{"formula": "Pb2F2ClBr", "sg": "P4mm", "xc": "PET-MAD-S 1.6 (machine-learned potential)", "bulk modulus [GPa]": 45}
{"formula": "ScZrIn6", "sg": "No. 123", "xc": "PBEsol", "bulk modulus [GPa]": 75}
{"formula": "Ga7P6Sb", "sg": "No. 160", "xc": "SevenNet-l3i5 (machine-learned potential)", "bulk modulus [GPa]": 67}
{"formula": "HfTiZn4Al2", "sg": "P-6m2", "xc": "PBEsol", "bulk modulus [GPa]": 109}
{"formula": "Ti2ZnSn", "sg": "No. 119", "xc": "HSE06", "bulk modulus [GPa]": 117}
{"formula": "Cd4ZnS3Te2", "sg": "R3m", "xc": "Stillinger-Weber (force field)", "bulk modulus [GPa]": 61}
{"formula": "TiNbC2", "sg": "P-6m2", "xc": "PBEsol", "bulk modulus [GPa]": 232}
{"formula": "FeRhNi4", "sg": "No. 38", "xc": "PBEsol", "bulk modulus [GPa]": 231}
{"formula": "FeCoNi2", "sg": "P4/mmm", "xc": "PBEsol", "bulk modulus [GPa]": 229}
{"formula": "NaZr2AsTe2", "sg": "No. 166", "xc": "PBEsol", "bulk modulus [GPa]": 56}
{"formula": "InGa2Al2As5", "sg": "No. 160", "xc": "PBEsol", "bulk modulus [GPa]": 67}
{"formula": "Sr3STe2", "sg": "No. 164", "xc": "LDA", "bulk modulus [GPa]": 44}
{"formula": "Hf3C2N", "sg": "No. 139", "xc": "SevenNet-l3i5 (machine-learned potential)", "bulk modulus [GPa]": 255}
{"formula": "Sc4MoWN8", "sg": "F222", "xc": "MACE-MPA-0+D3(BJ) (machine-learned potential)", "bulk modulus [GPa]": 140}
{"formula": "SrPdSb", "sg": "No. 187", "xc": "MACE-MPA-0 (machine-learned potential)", "bulk modulus [GPa]": 49}
{"formula": "ScAgAl", "sg": "Amm2", "xc": "PET-OMat-S (machine-learned potential)", "bulk modulus [GPa]": 81}
{"formula": "ordered Cd0.875Hg0.125Se", "sg": "No. 156", "xc": "PBEsol", "bulk modulus [GPa]": 52}
{"formula": "Zr2Sn2PtS10", "sg": "No. 164", "xc": "PET-OMat-S+D3(BJ) (machine-learned potential)", "bulk modulus [GPa]": 42}
{"formula": "CuGaSeS", "sg": "No. 9", "xc": "LDA", "bulk modulus [GPa]": 88}
{"formula": "Pd5AgS", "sg": "P4/mmm", "xc": "PBEsol", "bulk modulus [GPa]": 174}
{"formula": "SrCaMgGa", "sg": "No. 216", "xc": "HSE06", "bulk modulus [GPa]": 28}
{"formula": "Mo5W4", "sg": "No. 164", "xc": "PBEsol", "bulk modulus [GPa]": 302}
{"formula": "NiAs-type AlAs", "sg": "No. 194", "xc": "PBEsol", "bulk modulus [GPa]": 90, "lab value": "bulk modulus 73 GPa (NiAs type, high-pressure phase, extrapolated to zero pressure, EDXD)"}
{"formula": "KY2FeO6", "sg": "No. 148", "xc": "PBEsol", "bulk modulus [GPa]": 68}